Calculated properties

At the RPBE//rev-vdW-DF2 level, the reaction H2* → 2 H* on Ru(0001) precovered with 0.6 cymene per nm² (1.59 nm² cell, cymene: p-cymene) (remark: the clean surface's cell may differ in width) shows a ΔΔE_TS (covered − clean, each vs. gas phase) of 0.04 eV. According to r2SCAN+rVV10//rev-vdW-DF2, the reaction Mo(PhEt)2* + O* → Mo(cyclo[C(CHCH3)CHCHCHCHCH])(PhEt)* + OH* on Mo(110) precovered with 9.1 O per nm² (1.75 nm² cell, PhEt: ethylbenzene) (remark: the same calculation in rev-vdW-DF2 missed its lab check on clean surfaces' barriers; it binds differently on the clean surface; the clean surface's cell may differ in width) has a ΔΔE_TS (covered − clean, each vs. gas phase) of 1.80 eV. At the RPBE//rev-vdW-DF2 level, the reaction Rh(acac)3* + O* → Rh(CH3C(O)CHC(CH2)O)(acac)2* + OH* on Rh(111) precovered with 5.1 O per nm² (1.57 nm² cell, acac: acetylacetonate) (remark: the clean surface's cell may differ in width) shows a ΔΔE_TS (covered − clean, each vs. gas phase) of 2.08 eV.